Relaxed structures from a DFT study of a Si vacancy near the interface of pseudomorphic Si0.5Ge0.5 on Si(001)

They can include metastable forms and reference structures, such as a clean host or a free molecule. Learned potentials proposed many of the starting structures, and made any amorphous part.

A periodic cell (Ge60Si179, charge -2), relaxed in r2SCAN:
239
Lattice="12.174 0 0 0 12.174 0 0 0 33.1968" pbc="T T T"
Ge 7.91 0.584 0.712
Si 11.59 1.807 0.695
Si 3.045 3.011 0.75
Si 6.674 4.254 0.692
Ge 10.344 5.459 0.687
Ge 1.834 6.66 0.733
Si 5.465 7.953 0.706
Ge 9.117 9.15 0.72
Ge 0.627 10.3 0.719
Si 4.27 11.56 0.744
Ge 0.026 0.008 2.135
Si 3.655 1.192 2.134
Ge 7.25 2.439 2.133
Ge 10.994 3.612 2.124
Si 2.415 4.804 2.132
Ge 6.074 6.096 2.075
Si 1.229 8.484 2.144
Si 4.895 9.748 2.119
Si 8.483 10.947 2.149
Ge 9.784 7.302 2.151
Si 1.869 0.591 3.539
Si 5.448 1.768 3.546
Si 0.628 4.238 3.543
Ge 4.232 5.454 3.525
Si 11.638 7.859 3.538
Ge 3.06 9.127 3.531
Si 6.688 10.339 3.537
Ge 10.323 11.535 3.535
Ge 9.127 3.018 3.552
Ge 7.9 6.708 3.552
Si 0.028 6.044 4.912
Si 3.651 7.283 4.928
Si 7.293 8.538 4.929
Ge 11 9.676 4.934
Si 2.472 10.977 4.933
Si 6.083 12.143 4.932
Ge 9.723 1.183 5.024
Ge 1.229 2.405 4.965
Ge 4.865 3.595 4.971
Ge 8.498 4.851 4.993
Ge 1.85 6.631 6.34
Ge 5.478 7.873 6.321
Si 4.271 11.56 6.315
Si 7.851 0.576 6.369
Si 11.583 1.788 6.398
Si 3.041 3.026 6.394
Si 6.689 4.189 6.385
Ge 10.4 5.453 6.373
Ge 9.135 9.059 6.357
Ge 0.656 10.379 6.365
Si 10.999 3.599 7.747
Ge 4.855 9.736 7.746
Si 0.013 0.003 7.803
Ge 3.663 1.183 7.775
Si 7.264 2.38 7.752
Si 2.472 4.821 7.779
Ge 6.087 6.021 7.786
Si 9.745 7.25 7.798
Ge 1.219 8.485 7.781
Ge 8.548 10.941 7.772
Ge 9.139 2.989 9.1
Si 7.935 6.667 9.146
Si 1.821 0.578 9.185
Si 5.485 1.831 9.187
Ge 0.633 4.207 9.182
Si 4.254 5.402 9.192
Ge 11.561 7.848 9.241
Ge 3.052 9.086 9.239
Ge 6.7 10.301 9.212
Si 10.395 11.512 9.169
Ge 8.521 4.846 10.531
Ge 6.105 0.015 10.608
Ge 9.742 1.15 10.571
Si 1.272 2.381 10.584
Si 4.842 3.605 10.586
Si 0.102 6.022 10.643
Ge 7.296 8.415 10.644
Si 10.935 9.717 10.586
Si 2.414 10.954 10.562
Ge 3.682 7.195 10.664
Si 7.933 0.607 12.025
Ge 11.609 1.781 11.986
Si 3.03 3.021 11.988
Ge 6.677 4.248 11.987
Ge 10.38 5.47 11.954
Si 9.132 9.16 11.977
Ge 0.615 10.302 11.978
Ge 4.22 11.536 11.993
Si 1.911 6.477 12.104
Si 5.51 7.718 12.106
Si 3.673 1.23 13.353
Si 7.299 2.417 13.37
Ge 10.946 3.635 13.42
Ge 9.712 7.328 13.377
Ge 1.277 8.397 13.367
Ge 4.906 9.641 13.367
Si 8.555 10.969 13.364
Si 0.004 12.119 13.399
Si 2.646 4.725 13.587
Ge 5.917 5.875 13.666
Ge 1.861 0.558 14.748
Si 0.658 4.226 14.723
Ge 5.371 2.139 14.777
Si 9.062 3.086 14.769
Si 7.891 6.683 14.756
Ge 11.569 7.919 14.81
Ge 3.152 8.842 14.844
Ge 6.702 10.459 14.78
Si 10.354 11.557 14.757
Si 4.551 4.521 15.649
Si 6.023 0.178 16.128
Ge 9.708 1.24 16.14
Ge 1.227 2.441 16.189
Si 8.495 4.91 16.166
Ge 0.045 6.029 16.187
Ge 7.295 8.527 16.176
Si 10.95 9.777 16.176
Ge 2.489 10.834 16.173
Si 3.782 6.918 16.256
Si 6.505 4.402 17.337
Si 3.144 3.263 17.364
Si 7.842 0.667 17.525
Si 10.323 5.472 17.535
Si 9.139 9.169 17.549
Si 4.283 11.635 17.531
Si 11.543 1.844 17.553
Si 1.864 6.707 17.592
Si 5.444 7.926 17.578
Si 0.591 10.361 17.55
Si 3.661 1.369 18.778
Si 7.21 2.57 18.773
Si 12.168 0.028 18.898
Si 10.931 3.669 18.912
Si 2.416 4.872 18.926
Si 6.111 6.118 18.909
Si 9.746 7.323 18.893
Si 1.21 8.544 18.907
Si 4.87 9.796 18.891
Si 8.496 11.009 18.883
Si 1.851 0.692 20.192
Si 5.464 1.887 20.207
Si 9.055 3.088 20.204
Si 10.33 11.602 20.249
Si 0.588 4.279 20.274
Si 4.262 5.51 20.255
Si 7.922 6.727 20.27
Si 11.562 7.933 20.266
Si 3.041 9.181 20.251
Si 6.692 10.379 20.262
Si 6.076 0.055 21.587
Si 9.7 1.265 21.587
Si 1.206 2.457 21.618
Si 4.864 3.685 21.615
Si 8.518 4.896 21.621
Si 12.166 6.109 21.631
Si 3.652 7.341 21.609
Si 7.307 8.554 21.624
Si 10.941 9.771 21.612
Si 2.436 11.027 21.581
Si 7.897 0.639 22.97
Si 11.54 1.852 22.961
Si 3.037 3.071 22.975
Si 6.69 4.286 22.982
Si 10.342 5.497 22.989
Si 1.827 6.727 22.977
Si 5.475 7.941 22.978
Si 9.128 9.159 22.99
Si 0.607 10.395 22.952
Si 4.258 11.607 22.96
Si 12.154 0.028 24.332
Si 3.646 1.246 24.339
Si 7.3 2.459 24.344
Si 10.954 3.671 24.346
Si 2.432 4.896 24.341
Si 6.082 6.112 24.344
Si 9.733 7.326 24.348
Si 1.212 8.561 24.325
Si 4.864 9.774 24.329
Si 8.51 10.987 24.341
Si 1.815 0.632 25.694
Si 5.474 1.844 25.705
Si 9.129 3.057 25.709
Si 0.608 4.282 25.706
Si 4.258 5.495 25.706
Si 7.909 6.712 25.711
Si 11.565 7.938 25.7
Si 3.039 9.156 25.693
Si 6.687 10.367 25.703
Si 10.338 11.585 25.706
Si 6.08 0.015 27.068
Si 9.736 1.232 27.078
Si 1.216 2.454 27.069
Si 4.868 3.666 27.071
Si 8.519 4.881 27.074
Si 12.171 6.108 27.069
Si 3.644 7.324 27.06
Si 7.296 8.538 27.069
Si 10.948 9.756 27.07
Si 2.426 10.978 27.059
Si 7.906 0.615 28.435
Si 11.569 1.836 28.436
Si 3.044 3.054 28.435
Si 6.695 4.263 28.439
Si 10.347 5.488 28.435
Si 1.825 6.71 28.434
Si 5.47 7.917 28.427
Si 9.122 9.14 28.436
Si 0.607 10.362 28.428
Si 4.253 11.575 28.428
Si 0.009 0.009 29.8
Si 3.648 1.223 29.798
Si 7.297 2.433 29.807
Si 10.959 3.658 29.802
Si 2.438 4.881 29.798
Si 6.077 6.088 29.796
Si 9.727 7.308 29.799
Si 1.214 8.538 29.796
Si 4.862 9.741 29.786
Si 8.515 10.966 29.803
Si 1.837 0.604 31.176
Si 5.466 1.825 31.173
Si 9.132 3.035 31.162
Si 0.62 4.254 31.162
Si 4.26 5.478 31.175
Si 7.898 6.693 31.163
Si 11.56 7.917 31.151
Si 3.047 9.132 31.162
Si 6.682 10.346 31.156
Si 10.355 11.571 31.155
Si 9.766 1.216 32.53
Si 1.236 2.43 32.544
Si 4.846 3.643 32.549
Si 8.485 4.849 32.515
Si 0.004 6.086 32.498
Si 3.667 7.314 32.531
Si 7.277 8.519 32.522
Si 10.955 9.742 32.509
Si 2.472 10.953 32.54
Si 6.057 12.159 32.526

A periodic cell (Ge60Si179, charge -2), relaxed in r2SCAN:
239
Lattice="12.174 0 0 0 12.174 0 0 0 33.1968" pbc="T T T"
Ge 7.904 0.606 0.71
Si 11.585 1.829 0.694
Si 3.04 3.034 0.748
Si 6.67 4.276 0.69
Ge 10.341 5.484 0.687
Ge 1.829 6.683 0.736
Si 5.46 7.976 0.708
Ge 9.111 9.172 0.721
Ge 0.621 10.323 0.72
Si 4.261 11.584 0.744
Ge 0.016 0.035 2.136
Si 3.644 1.221 2.134
Ge 7.245 2.466 2.129
Ge 10.992 3.642 2.121
Si 2.411 4.83 2.132
Ge 6.069 6.121 2.074
Si 1.223 8.512 2.148
Si 4.884 9.777 2.118
Si 8.474 10.974 2.148
Ge 9.781 7.331 2.154
Si 1.852 0.637 3.542
Si 5.435 1.812 3.54
Ge 9.119 3.062 3.544
Si 0.621 4.279 3.543
Ge 4.222 5.497 3.525
Si 11.629 7.903 3.546
Ge 3.048 9.173 3.538
Si 6.671 10.385 3.534
Ge 10.307 11.575 3.536
Ge 7.89 6.749 3.551
Si 6.067 0.023 4.929
Si 0.019 6.088 4.914
Si 3.639 7.329 4.929
Si 7.273 8.585 4.919
Ge 10.988 9.727 4.941
Si 2.456 11.033 4.939
Ge 9.71 1.234 5.018
Ge 1.21 2.453 4.975
Ge 4.854 3.64 4.968
Ge 8.488 4.893 4.99
Ge 1.835 6.693 6.344
Ge 5.463 7.933 6.321
Ge 9.106 9.119 6.345
Si 4.254 11.631 6.317
Si 7.831 0.653 6.359
Si 11.554 1.847 6.408
Si 3.027 3.086 6.393
Si 6.673 4.249 6.382
Ge 10.386 5.502 6.371
Ge 0.637 10.456 6.377
Ge 4.84 9.809 7.735
Ge 8.536 11.022 7.744
Si 0.001 0.086 7.83
Ge 3.649 1.257 7.787
Si 7.242 2.451 7.759
Si 10.961 3.655 7.766
Si 2.454 4.881 7.778
Ge 6.066 6.079 7.785
Si 9.708 7.306 7.774
Ge 1.2 8.559 7.776
Ge 9.091 3.069 9.137
Si 7.915 6.722 9.145
Si 1.813 0.687 9.217
Si 5.464 1.926 9.205
Ge 0.612 4.265 9.178
Si 4.229 5.483 9.193
Ge 11.509 7.932 9.199
Ge 3.032 9.182 9.227
Ge 6.692 10.405 9.179
Si 10.361 11.588 9.168
Ge 6.091 0.102 10.602
Ge 9.715 1.22 10.586
Si 1.28 2.497 10.647
Si 4.804 3.702 10.616
Ge 8.447 4.921 10.595
Si 0.023 6.102 10.57
Ge 3.654 7.294 10.64
Ge 7.304 8.525 10.578
Si 10.907 9.788 10.571
Si 2.4 11.05 10.567
Si 7.901 0.679 12.047
Ge 11.595 1.834 11.989
Ge 10.361 5.515 11.954
Si 1.794 6.625 11.996
Si 5.517 7.9 12.01
Si 9.117 9.212 11.972
Ge 0.583 10.386 11.95
Ge 4.204 11.669 11.994
Si 3.025 3.215 12.093
Ge 6.572 4.37 12.088
Ge 1.25 8.502 13.332
Ge 4.855 9.75 13.339
Si 3.627 1.346 13.38
Si 7.275 2.503 13.408
Ge 10.938 3.671 13.421
Ge 9.699 7.363 13.374
Si 8.535 11.015 13.368
Si 12.158 12.169 13.394
Si 2.534 5.059 13.589
Ge 5.821 6.186 13.659
Si 0.648 4.265 14.728
Ge 1.857 0.541 14.753
Ge 5.396 2.055 14.83
Si 9.074 3.094 14.785
Si 7.882 6.709 14.754
Ge 11.576 7.926 14.791
Ge 3.178 8.75 14.793
Ge 6.695 10.436 14.772
Si 10.353 11.56 14.756
Si 3.916 6.376 15.626
Ge 9.72 1.231 16.148
Ge 2.507 10.773 16.132
Si 6.042 0.112 16.173
Ge 1.243 2.439 16.175
Si 4.753 4.007 16.236
Si 8.486 4.905 16.159
Ge 0.022 6.027 16.196
Ge 7.299 8.517 16.191
Si 10.958 9.767 16.168
Si 2.038 6.564 17.366
Si 5.366 7.689 17.351
Si 7.883 0.6 17.546
Si 10.316 5.445 17.539
Si 9.161 9.134 17.545
Si 0.627 10.291 17.528
Si 4.295 11.507 17.535
Si 11.572 1.81 17.552
Si 3.093 3.032 17.579
Si 6.684 4.268 17.553
Si 1.307 8.4 18.777
Si 4.878 9.587 18.778
Si 3.666 1.164 18.891
Si 7.304 2.43 18.897
Si 10.947 3.631 18.91
Si 2.429 4.838 18.919
Si 6.117 6.091 18.909
Si 9.758 7.288 18.894
Si 8.518 10.941 18.896
Si 0.018 12.135 18.884
Si 11.636 7.862 20.196
Si 3.061 9.086 20.2
Si 6.675 10.267 20.2
Si 10.357 11.542 20.248
Si 1.834 0.58 20.254
Si 5.483 1.794 20.255
Si 9.128 3.018 20.27
Si 0.605 4.237 20.271
Si 4.279 5.45 20.253
Si 7.936 6.687 20.27
Si 9.748 1.188 21.621
Si 1.219 2.406 21.619
Si 4.876 3.626 21.619
Si 8.533 4.853 21.625
Si 0.007 6.066 21.623
Si 3.664 7.282 21.603
Si 7.319 8.503 21.623
Si 10.992 9.694 21.574
Si 2.448 10.909 21.587
Si 6.088 12.113 21.579
Si 7.911 0.565 22.96
Si 11.571 1.802 22.986
Si 3.047 3.021 22.978
Si 6.702 4.238 22.981
Si 10.356 5.461 22.988
Si 1.839 6.679 22.975
Si 5.485 7.892 22.975
Si 9.16 9.108 22.962
Si 0.621 10.32 22.961
Si 4.265 11.533 22.959
Si 3.658 1.19 24.329
Si 7.311 2.401 24.329
Si 10.966 3.634 24.346
Si 2.441 4.852 24.34
Si 6.091 6.067 24.342
Si 9.745 7.288 24.345
Si 1.222 8.503 24.339
Si 4.876 9.719 24.337
Si 8.54 10.93 24.334
Si 0.009 12.146 24.337
Si 1.833 0.593 25.699
Si 5.483 1.806 25.696
Si 9.133 3.021 25.701
Si 0.615 4.251 25.708
Si 4.264 5.462 25.706
Si 7.916 6.681 25.706
Si 11.57 7.902 25.708
Si 3.048 9.118 25.701
Si 6.705 10.328 25.697
Si 10.355 11.55 25.706
Si 9.746 1.204 27.072
Si 1.225 2.424 27.067
Si 4.876 3.634 27.065
Si 8.524 4.851 27.067
Si 0.003 6.078 27.074
Si 3.652 7.292 27.065
Si 7.306 8.507 27.07
Si 10.959 9.728 27.075
Si 2.44 10.946 27.065
Si 6.094 12.158 27.061
Si 7.913 0.6 28.431
Si 11.574 1.821 28.434
Si 3.049 3.038 28.432
Si 6.697 4.247 28.435
Si 10.347 5.468 28.435
Si 1.828 6.694 28.437
Si 5.475 7.901 28.429
Si 9.127 9.125 28.438
Si 0.614 10.347 28.431
Si 4.265 11.558 28.428
Si 0.013 0 29.8
Si 3.654 1.212 29.796
Si 7.302 2.423 29.804
Si 10.962 3.646 29.801
Si 2.442 4.869 29.798
Si 6.081 6.076 29.796
Si 9.73 7.296 29.799
Si 1.219 8.527 29.799
Si 4.869 9.73 29.788
Si 8.519 10.956 29.802
Si 1.837 0.608 31.174
Si 5.466 1.828 31.171
Si 9.131 3.038 31.162
Si 0.62 4.257 31.162
Si 4.259 5.481 31.175
Si 7.897 6.696 31.164
Si 11.559 7.92 31.151
Si 3.048 9.136 31.163
Si 6.683 10.35 31.158
Si 10.355 11.575 31.154
Si 9.765 1.224 32.529
Si 1.235 2.438 32.542
Si 4.846 3.651 32.547
Si 8.486 4.858 32.515
Si 0.005 6.096 32.498
Si 3.667 7.322 32.532
Si 7.276 8.526 32.524
Si 10.953 9.75 32.509
Si 2.469 10.962 32.539
Si 6.054 12.168 32.526

A periodic cell (Ge60Si179, charge -2), relaxed in r2SCAN:
239
Lattice="12.174 0 0 0 12.174 0 0 0 33.1968" pbc="T T T"
Ge 7.913 0.601 0.712
Si 11.593 1.822 0.693
Si 3.049 3.026 0.747
Si 6.681 4.272 0.692
Ge 10.351 5.478 0.689
Ge 1.838 6.674 0.734
Si 5.472 7.967 0.709
Ge 9.123 9.167 0.723
Ge 0.633 10.314 0.719
Si 4.274 11.573 0.745
Ge 0.036 0.028 2.131
Si 3.665 1.214 2.13
Ge 7.266 2.463 2.132
Ge 11.009 3.635 2.12
Si 2.428 4.823 2.132
Ge 6.091 6.117 2.08
Si 1.241 8.502 2.146
Si 4.907 9.766 2.121
Si 8.494 10.97 2.15
Ge 9.801 7.327 2.157
Si 1.877 0.622 3.535
Si 5.459 1.801 3.538
Si 0.641 4.266 3.542
Ge 4.245 5.482 3.525
Si 11.653 7.893 3.549
Ge 3.071 9.153 3.534
Si 6.701 10.365 3.539
Ge 10.333 11.568 3.534
Ge 9.145 3.054 3.55
Ge 7.919 6.737 3.559
Si 6.1 0.009 4.92
Si 0.049 6.075 4.915
Si 3.671 7.313 4.931
Si 7.317 8.571 4.937
Ge 11.018 9.722 4.941
Si 2.483 11.013 4.927
Ge 9.754 1.227 5.021
Ge 1.248 2.439 4.967
Ge 4.885 3.628 4.97
Ge 8.527 4.884 5.002
Si 7.875 0.629 6.345
Ge 1.868 6.669 6.343
Ge 5.501 7.909 6.323
Si 4.285 11.606 6.296
Si 11.608 1.836 6.412
Si 3.059 3.069 6.393
Si 6.71 4.23 6.383
Ge 10.432 5.486 6.389
Ge 9.162 9.096 6.37
Ge 0.67 10.447 6.375
Si 7.295 2.421 7.74
Ge 4.872 9.791 7.723
Ge 8.579 11.01 7.748
Si 0.057 0.079 7.84
Ge 3.683 1.223 7.766
Si 11.047 3.645 7.781
Si 2.495 4.862 7.786
Ge 6.11 6.056 7.793
Si 9.783 7.285 7.815
Ge 1.222 8.538 7.759
Ge 9.166 3.026 9.1
Si 1.867 0.69 9.235
Si 5.51 1.873 9.159
Ge 0.685 4.263 9.237
Si 4.274 5.45 9.198
Si 7.967 6.696 9.151
Ge 3.051 9.161 9.192
Ge 6.726 10.38 9.166
Si 10.414 11.572 9.167
Ge 11.605 7.88 9.262
Ge 8.578 4.877 10.55
Si 2.422 11.014 10.544
Ge 6.13 0.071 10.592
Ge 9.796 1.212 10.588
Si 4.859 3.623 10.568
Ge 3.64 7.277 10.61
Ge 7.326 8.502 10.574
Si 10.936 9.762 10.566
Si 1.41 2.51 10.705
Si 0.198 6.09 10.708
Ge 0.596 10.382 11.943
Si 7.967 0.638 12.018
Ge 11.682 1.859 11.999
Ge 6.698 4.249 11.952
Ge 10.447 5.505 11.973
Si 5.5 7.854 11.958
Si 9.134 9.18 11.962
Ge 4.229 11.599 11.964
Si 3.169 3.262 12.176
Si 2.023 6.51 12.212
Si 3.695 1.289 13.327
Ge 1.195 8.465 13.304
Ge 4.851 9.69 13.33
Si 0.008 -0.001 13.392
Si 7.389 2.455 13.377
Ge 5.731 5.965 13.398
Ge 9.601 7.305 13.367
Si 8.553 10.977 13.353
Ge 11.173 3.734 13.465
Si 3.297 5.143 14.119
Ge 1.861 0.65 14.734
Si 7.715 6.598 14.717
Ge 6.703 10.362 14.745
Si 10.357 11.561 14.743
Ge 5.507 1.854 14.782
Si 9.198 3.102 14.756
Si 0.96 4.392 14.806
Ge 11.497 7.918 14.78
Ge 3.011 9.046 14.799
Si 4.646 3.776 15.942
Si 3.517 7.025 15.961
Ge 9.71 1.222 16.139
Si 8.435 4.856 16.12
Ge 7.234 8.444 16.145
Ge 1.204 2.479 16.2
Ge 12.146 6.052 16.199
Si 10.906 9.765 16.16
Ge 2.421 10.953 16.173
Si 6.066 12.169 16.166
Si 6.528 4.256 17.386
Si 5.306 7.793 17.413
Si 7.86 0.596 17.533
Si 3.084 3.031 17.542
Si 10.248 5.45 17.518
Si 9.091 9.114 17.519
Si 0.55 10.347 17.54
Si 11.529 1.825 17.556
Si 1.816 6.714 17.552
Si 4.263 11.556 17.55
Si 7.213 2.461 18.82
Si 6.023 6.056 18.834
Si 4.813 9.661 18.83
Si 3.638 1.205 18.909
Si 10.891 3.648 18.896
Si 2.408 4.856 18.886
Si 9.7 7.292 18.883
Si 1.179 8.524 18.903
Si 8.476 10.937 18.885
Si 12.133 12.169 18.904
Si 9.048 3.038 20.222
Si 0.57 4.254 20.239
Si 4.228 5.463 20.249
Si 7.851 6.681 20.214
Si 6.637 10.299 20.217
Si 1.797 0.599 20.255
Si 5.455 1.817 20.258
Si 11.527 7.898 20.252
Si 3.008 9.13 20.252
Si 10.301 11.551 20.253
Si 9.681 1.214 21.597
Si 1.178 2.429 21.608
Si 4.84 3.644 21.618
Si 8.473 4.866 21.595
Si 12.143 6.075 21.613
Si 3.622 7.295 21.608
Si 7.265 8.5 21.601
Si 10.918 9.725 21.615
Si 2.406 10.951 21.621
Si 6.055 12.143 21.592
Si 7.875 0.584 22.969
Si 11.52 1.819 22.962
Si 3.009 3.037 22.973
Si 6.664 4.254 22.979
Si 10.309 5.467 22.964
Si 1.797 6.688 22.974
Si 5.445 7.903 22.976
Si 9.092 9.114 22.972
Si 0.575 10.337 22.975
Si 4.235 11.56 22.975
Si 3.627 1.214 24.337
Si 7.278 2.421 24.333
Si 10.925 3.645 24.333
Si 2.409 4.864 24.34
Si 6.061 6.081 24.344
Si 9.711 7.292 24.337
Si 1.19 8.514 24.34
Si 4.846 9.733 24.338
Si 8.494 10.942 24.34
Si 12.14 12.17 24.332
Si 1.798 0.607 25.696
Si 5.455 1.821 25.702
Si 9.106 3.03 25.701
Si 0.581 4.258 25.699
Si 4.237 5.471 25.706
Si 7.891 6.686 25.707
Si 11.539 7.905 25.703
Si 3.02 9.126 25.7
Si 6.671 10.339 25.706
Si 10.322 11.556 25.703
Si 9.723 1.21 27.071
Si 1.2 2.435 27.064
Si 4.856 3.647 27.07
Si 8.505 4.858 27.069
Si 12.155 6.084 27.071
Si 3.633 7.301 27.065
Si 7.288 8.515 27.07
Si 10.938 9.734 27.071
Si 2.417 10.957 27.061
Si 6.069 12.17 27.066
Si 7.895 0.604 28.433
Si 11.555 1.823 28.433
Si 3.03 3.043 28.431
Si 6.682 4.252 28.438
Si 10.332 5.471 28.435
Si 1.812 6.696 28.434
Si 5.461 7.903 28.428
Si 9.113 9.128 28.437
Si 0.598 10.349 28.428
Si 4.244 11.564 28.428
Si 0.005 0.002 29.798
Si 3.643 1.217 29.797
Si 7.293 2.427 29.806
Si 10.953 3.648 29.801
Si 2.433 4.873 29.798
Si 6.074 6.081 29.798
Si 9.724 7.3 29.798
Si 1.212 8.53 29.797
Si 4.861 9.734 29.786
Si 8.512 10.96 29.802
Si 1.833 0.605 31.175
Si 5.462 1.827 31.172
Si 9.127 3.037 31.163
Si 0.616 4.254 31.161
Si 4.256 5.479 31.176
Si 7.896 6.696 31.164
Si 11.557 7.918 31.151
Si 3.046 9.132 31.162
Si 6.68 10.349 31.157
Si 10.352 11.572 31.154
Si 9.769 1.222 32.529
Si 1.239 2.437 32.541
Si 4.852 3.65 32.549
Si 8.491 4.859 32.516
Si 0.009 6.093 32.497
Si 3.673 7.32 32.533
Si 7.283 8.526 32.524
Si 10.959 9.748 32.508
Si 2.477 10.958 32.539
Si 6.06 12.167 32.526
